Simulation summary

PBE0-D3(BJ)//ωB97X-D3(BJ) predicts that gaseous SiMe3I (name: iodotrimethylsilane) (remark: not checked against measurements) has an IE_v of 9.03 eV and an adiabatic IP of 8.77 eV.
r2SCAN on HSE06 geometries predicts that V_{O} in alpha-Al2O3 in R-3c, rhombohedral (charge +1, spin 1/2, about C2 symmetry, nucleus: O with 4 Al at 1.84 to 2.01 Å, 1.95 Å from the atom with the most spin, mean of 2 alike) (remark: in a test radical the isotropic part was over 25% off the all-electron value) has a ¹⁷O A_iso of -28.2 MHz and a ¹⁷O anisotropic HFCC A_aniso (A∥ = A_iso + 2A_aniso) of -4.74 MHz.
transition-state theory on PBEsol with r2SCAN+rVV10's prefactor predicts that a single Cu adatom at an A-type step on Cu(111) with Si in every other edge site (remark: the same calculation in r2SCAN+rVV10 missed its lab check on barriers; the added element's arrangement is assumed) has a step-edge diffusion hop rate per path along the lower side of the step at 25 °C of 130000 s⁻¹, a step-edge diffusion hop rate per path along the lower side of the step at 100 °C of 4.1e+06 s⁻¹, a step-edge diffusion hop rate per path along the lower side of the step at 250 °C of 2.2e+08 s⁻¹ and a step-edge diffusion hop rate per path along the lower side of the step at 400 °C of 2e+09 s⁻¹.
ωB97M-V//ωB97X-D3(BJ) predicts that the reactant complex of the gas-phase reaction MoCp2 + Si(NH2)4 → MoH(NHSi(NH2)3)Cp2 (triplet; second reactant: a molecular model of an amino group; surface modeled: silicon nitride) (remark: not checked against measurements) has a ΔH(298 K) relative to separated reactants of -22.3 kJ/mol.
binary-encounter-Bethe (BEB) theory on Hartree-Fock orbitals with an ωB97M-V threshold predicts that gaseous Te(NMe2)2 (name: bis(dimethylamido)tellurium) (remark: not checked against measurements) has a total cross section for ionization by electron impact at 8 eV of 0.0242 Å², a total cross section for ionization by electron impact at 10 eV of 0.841 Å², a total cross section for ionization by electron impact at 12 eV of 1.96 Å², a total cross section for ionization by electron impact at 15 eV of 3.91 Å², a total cross section for ionization by electron impact at 20 eV of 8.13 Å² and a total cross section for ionization by electron impact at 30 eV of 14.4 Å².
ωB97M-V//ωB97X-D3(BJ) predicts that the gas-phase dissociative ionization e⁻ + Sn(NEtMe)4 → Sn(NEtMe)3⁺ + NEtMe + 2 e⁻ (remark: not checked against measurements) has a thermodynamic threshold (T = 0 K) of 8.54 eV.
ωB97M-V//ωB97X-D3(BJ) gives the unimolecular decomposition SnH3(SiH3)⁻ → SiH3 + SnH3⁻ in vacuum (remark: not checked against measurements; the ion is at best metastable) a ΔE of dissociation at 0 K of 0.94 eV.
DD-RSH-CAM predicts that Y on Al's site in Al7BN8 in Cm (an ordered alloy, on the 4b site with 4 N neighbours at a mean 1.90 Å) (remark: the carriers may be the host's own; a further charge may be stable) has a minimum stable charge q_min of -2 e.
PBEsol on r2SCAN geometries gives Au substituting for Nb at the (112) coherent twin boundary in Nb in Im-3m, cubic (translated along the interface relative to the ideal geometry) (remark: not checked against measurements) a ΔE_seg (site adjacent to the fault plane, nearest position, negative = segregation favored) of -0.016 eV.
r²SCAN gives C_{Si} in beta-Si3N4 (defect charge of -2) (remark: such values missed their lab check) an initial-state ΔBE(N 1s) w.r.t. perfect crystal (one atom at r = 1.5 Å from defect center, 3rd highest value of 3 site types at this r) of -1.16 eV, an initial-state N 1s core-level binding energy shift relative to the pristine crystal for an atom 1.5 Å from the defect center (2nd highest value among 3 inequivalent site types at that distance) of -0.65 eV, an initial-state N 1s core-level binding-energy shift relative to the perfect crystal (single atom 1.5 Å from the defect center, highest value among 3 inequivalent sites at that distance) of -0.49 eV, a N 1s binding energy shift from the defect-free crystal in the initial-state approximation, for one atom 2.7 Å from the defect centre (lower value of 2 site types at this distance) of -1.34 eV, an initial-state N 1s core-level binding energy shift relative to the pristine crystal for an atom 2.7 Å from the defect center (higher value of 2 inequivalent site types at that distance) of -1.21 eV and an initial-state ΔBE(N 1s) vs. defect-free crystal (single atom at r = 2.8 Å from defect center) of -3.39 eV.
r²SCAN predicts that layered hexagonal phase of GaN with a scandium cation fraction of 8.33%, constrained to stay flat (on a wurtzite-phase (0001) template at 0% epitaxial strain, single quasirandom Ga44Sc4N48 supercell) (remark: not checked against measurements) has a ΔE relative to the wurtzite film of 507.8 meV per formula unit.
r2SCAN+rVV10//rev-vdW-DF2 predicts that the reaction MoO2Br2* → MoO2Br* + Br* on Mo(110) precovered with 6.2 O per nm² (1.12 nm² cell) (remark: the same calculation in rev-vdW-DF2 missed its lab check on clean surfaces' barriers; the layer rearranges into a higher form than its reference, and a lower one may exist) has an ETS relative to the gas-phase reactant of -4.44 eV and a transition-state energy relative to that on the clean surface, both referenced to the gas phase of 1.31 eV.